According to a collision-limit estimate on ωB97M-V//PBE0-D3(BJ), the gas-phase reaction AlCl2(OSiH3) → AlCl2 + OSiH3 (remark: not checked against measurements) has a log10 of an upper bound on the high-pressure rate constant in s⁻¹ (200 °C) of -42.9, a log10 of an upper bound on the high-pressure rate constant in s⁻¹ (300 °C) of -32.2 and a log10 of an upper bound on the high-pressure rate constant in s⁻¹ (400 °C) of -24.7.

According to HSE06, a H interstitial complexed with an As dopant on a Si site in quartz (SiO2) (space group P3221) (charge -1, spin 1/2, about C1 symmetry, nucleus: Si with 4 O at 1.58 to 1.63 Å, 2.94 Å from the atom with the most spin) (remark: this charge is never the stable one) has a net spin on the atom (in its Voronoi cell) of 0.009 electrons, a net s spin on the atom (in its PAW sphere) of 0.002 electrons, a net p spin on the atom (in its PAW sphere) of 0.004 electrons and a net d spin on the atom (in its PAW sphere) of 0.002 electrons.